With r²SCAN+rVV10, we obtain for a shorted capacitor of polar (Pca21) Hf0.5Zr0.5O2 (001) on Ti-ended TiN(111) and under W(110) (8 cation planes thick, ordered alloy, rock-salt TiN and bcc W strained to fit the film, abrupt single-domain model, polarization counted from cubic fluorite, polarized away from the top interface, planes counted from the interface that the polarization points away from) (remark: not checked against measurements; the film became distorted at an interface) a mean cation Bader charge in cation plane 7 of 2.54 e and a mean cation Bader charge in cation plane 8 of 1.97 e.

With LAK on r²SCAN geometries, we obtain for an O atom (bonded to 1 In and 3 Zn at 1.97 to 2.14 Å) in amorphous indium gallium zinc oxide with an atomic ratio of In:Ga:Zn = 2:1:3 (defect-free, melt-quenched sample 1) (remark: such values missed their lab check; a learned potential made the glass) a quadrupole coupling C_Q of ¹⁷O of -2.45 MHz.

Calculations on one nickel atom incorporated on the cobalt sublattice of CoSi at 3.0 Å below the Co/Si-terminated (100) face with rev-vdW-DF2 yield a height of Ni above the clean surface's top atoms of -3.03 Å, a displacement of Ni from the lattice site of 0.03 Å, a distance from Ni to the nearest Si of 2.34 Å, a distance from Ni to the nearest Co of 2.66 Å, a Bader charge of Ni of -0.39 e and a largest displacement of a host atom of 0.07 Å.

Calculations on an O vacancy in an Ru(0001)/amorphous SiO2/Ru(0001) stack with 1.1 more O per nm² (distance to the outermost electrode plane 8.3 Å, interface 1, in am-SiO2, coordination 2 Si, sheet density 10.5×10¹³ cm⁻²) with DFT (r2SCAN) (remark: one site in one model) yield a charge state at the electrode's Fermi level of 0.00 e, a number of Bader electrons that the electrode gains from the defect of 0.00 and a shortest distance across the vacancy, Si-Si of 2.35 Å.

Calculations on the reaction C2H2(g) → C2H2* (addition to dangling bonds; one C atom bonds to the bare site) at a bare C atom at a step's edge on otherwise H-covered 4H-SiC(0001) with bilayer steps (a neighbouring C bears H, 2.62 nm² cell) with rev-vdW-DF2//r²SCAN+rVV10 (remark: not checked against measurements) yield an adsorption energy before reaction (negative if bound) of -0.20 eV and a reaction energy (from the separated reactants to the product) of -0.87 eV.

With ωB97M-V//r²SCAN+rVV10, we obtain for the reaction Y* + 3 F* + 3 Hhfac(g) → Y vacancy + Y(hfac)3(g) + 3 HF(g) at a top Y atom (originally bonded to 8 F) on YF3(010) (1.66 nm² slab cell) (remark: r2SCAN+rVV10 missed its lab check on which materials etch) an overall reaction energy per atom removed of 4.65 eV.

Calculations on gaseous WI3 with ωB97M-V//PBE0-D3(BJ) yield an energy of the broken-symmetry doublet relative to the quartet of 58.3 kJ/mol.

With PBEsol (partly with r²SCAN force constants) + T-matrix and Boltzmann transport, we obtain for iridium incorporated on the aluminum sublattice (Ir_Al) in aluminum nitride (defects of charge +2, no scattering by free electrons or holes, mean over crystal directions) (remark: the same calculation in r2SCAN missed its lab check on dopants that give free carriers; the defect's scattering is probably a little low; from a small supercell, whose images affect the defect strongly) a threshold defect concentration (lowering the lattice thermal conductivity at 300 K by 10%) of 1.3e+18 cm⁻³ and a threshold defect concentration (lowering the lattice thermal conductivity at 300 K by 50%) of 3e+19 cm⁻³.

With DD-RSH-CAM, we obtain for cadmium incorporated on the silicon sublattice (Cd_Si) in zinc-blende GeSi (remark: a charge may not be stable; a less sure level) a transition level above valence band (+1/0) of 0.11 eV, a transition level below conduction band (+1/0) of 0.89 eV, a transition level above valence band (0/-1) of 0.47 eV and a transition level below conduction band (0/-1) of 0.54 eV.

With DFT (r2SCAN), we obtain for substitutional C on the N site at the (111) intrinsic stacking fault in boron nitride (F-43m, no. 216) (defect charge of -1) a Bader charge of C (on the site nearest the fault plane) of -2.63 e, a distance from C to its nearest atom (on the site nearest the fault plane) of 1.553 Å, a Bader charge of C (far from the fault) of -2.64 e and a distance from C to its nearest atom (far from the fault) of 1.55 Å.

With r²SCAN+rVV10, we obtain for a surface N atom (bonded to 2 H and Si, and to B of the adsorbate; donating 2 H bonds to N; 0.1 Å below the adsorbate-free surface's top heavy atom) beside intact adsorbed BCl3 on NH2/NH-terminated β-Si3N4(0001) with 6.0 NH2 nm⁻² and 6.0 NH nm⁻² (θ = 0.67 nm⁻²) a shortest bond length N-H of 1.03 Å, a longest bond length N-H of 1.04 Å, a bond length N-Si of 1.83 Å, a bond length N-B (to the adsorbate) of 1.57 Å and a shortest hydrogen-bond length from H to its acceptor (donated to N) of 1.85 Å.

With DFT (r2SCAN), we obtain for magnesium oxide (Fm-3m, no. 225) (sheared along [001] on (110), cell otherwise free to relax) (remark: this method missed its lab check; in r2SCAN an instability sets in before the peak) an ideal shear strength (first peak of the true stress) of 45.2 GPa and a ratio of the ideal strength to the shear modulus of 0.284.

Calculations on a C atom (bonded to 2 H and C; one of 2 alike) of gaseous ethylene (C2H4) (molecule in vacuo) with r²SCAN+rVV10 yield a bond length C-H of 1.08 Å and a bond length C-C of 1.32 Å.

Calculations on single Nb atom on freestanding 1H-phase NbS2 monolayer with two S vacancies on opposite faces at nearest sites with RPBE on rev-vdW-DF2 geometries (remark: not checked against measurements; a trap on the path costs more to leave) yield a barrier to pass through the sheet from where it lands of 1.47 eV.

Calculations on a free-standing (-101) film of 8 cation layers cut from monoclinic (P21/c) HfO2 (with 4 H2O taken up on each face per 35 Å² cell) with r²SCAN+rVV10 (remark: not checked against measurements) yield a change from the bulk in the spacing between cation layers 1 and 2 (counted from the surface, mean of both faces) of -3.7 %, a change from the bulk in the spacing between cation layers 2 and 3 (counted from the surface, mean of both faces) of 1.3 %, a change from the bulk in the spacing between cation layers 3 and 4 (counted from the surface, mean of both faces) of 0.2 % and a change from the bulk in the spacing between cation layers 4 and 5 (counted from the surface, mean of both faces) of -0.2 %.

Calculations on zinc-blende-type AlN alloyed with Cr at a cation fraction of 16.7% (stress-free, Al40Cr8N48 SQS supercell, one configuration) with DFT (LDA) (remark: not checked against measurements) yield a lattice constant a of 4.352 Å.